Compound; Symmetry; System; Method; Remark; Result
trigonal ZnCuS2; P3m1, trigonal; -; PET-MAD-S 1.6 (machine-learned potential); without LO-TO splitting; maximum zone-center phonon frequency (no LO-TO splitting) 329 1/cm
orthorhombic GeSi5; Cmc21, orthorhombic; substitutional P on the Ge site (P_{Ge}), 16.7% P doping; MS2; -; theoretical gap between the highest occupied and lowest unoccupied levels 0.000 eV
monoclinic ZrHfSe2Te2; P2/m, monoclinic; -; r2SCAN+D3(BJ); -; average DOS within approximately ±0.4 eV of the Fermi level 0.139 states/eV per atom
monoclinic PdNi3Si4; Pm, monoclinic; substitutional In on the Si site (In_{Si}) (site 4 of 4), 25% In doping; DFT (r2SCAN); -; average DOS within approximately ±0.4 eV of the Fermi level 0.277 states/eV per atom
Pt2V; -; (001) film, film thickness ~13 Å; vdW-DF; -; vacuum work function 5.07 eV
monoclinic Bi4S3Se3; Pm, monoclinic; -; DFT-LDA; -; "theoretical largest spacing between adjacent energy levels near the Fermi level 1.002 eV; theoretical gap between the highest occupied and lowest unoccupied levels 1.002 eV"
SbI4; Imma; Ge substituting for Sb, 1 in 6; PBE+D3(BJ); -; "lattice constant a 8.450 Å; unit-cell parameter b 8.398 Å; unit cell dimension c 10.80 Å; mean dopant–neighbour distance over the 6 closest atoms 2.959 Å; per-atom volume change ΔV/V0 -0.527 %"
wurtzite gallium(III) arsenide; -; neutral Ga antisite on the As site (Ga_{As}), 36-atom cell, As-rich growth conditions; DFT (PBEsol); -; E_form 2.52 eV